[PBEsol] Ca2CoZn2 (Immm), same cell size and shape as Ca2PdZn2: mean NN distance = 2.707 Å, average Co-site bond length (4 nearest neighbors) = 2.582 Å
[PBEsol] PtNi7 (Cmmm), ε_biax = +2.4% in the (001) plane, all other strains zero: mean NN distance = 2.499 Å, minimum first-shell coordination distance d_min of Ni = 2.484 Å, longest Ni–X distance (X = first-shell neighbor) = 2.638 Å
[r2SCAN+D3(BJ)] TiPt2S2Se4 (P-3m1), ε_biax = +2% in the (0001) plane, all other strains zero: mean NN distance = 2.504 Å, minimum first-shell coordination distance d_min of Pt = 2.506 Å, longest Pt–X distance (X = first-shell neighbor) = 2.513 Å
[r²SCAN] Ta2TiSi3C6 (P3m1), ε_biax = +3% in the (11-20) plane, all other strains zero: mean NN distance = 1.990 Å, minimum first-shell coordination distance d_min of Ti = 2.021 Å, longest Ti–X distance (X = first-shell neighbor) = 2.198 Å
[HSE06] LiCu3ZrTe4 (P-43m), sheared by +3.6% between the [001] and [110] axes: mean NN distance = 2.680 Å, minimum first-shell coordination distance d_min of Li = 2.678 Å, longest Li–X distance (X = first-shell neighbor) = 2.686 Å
[r²SCAN] argentous oxide (Ag2O) (R-3m), ε_biax = +3.6% in the (0001) plane, all other strains zero: mean NN distance = 2.346 Å, minimum first-shell coordination distance d_min of O = 2.325 Å, longest O–X distance (X = first-shell neighbor) = 2.388 Å
[r²SCAN] β′-TiNi2Al, ε_biax = +1.6% in the (001) plane, all other strains zero: mean NN distance = 2.559 Å, minimum first-shell coordination distance d_min of Al = 2.559 Å, longest Al–X distance (X = first-shell neighbor) = 2.559 Å
[r²SCAN] TiNb6Pb (Amm2), same cell size and shape as TiNb6Ga: mean NN distance = 2.787 Å, average Pb-site bond length (14 nearest neighbors) = 3.072 Å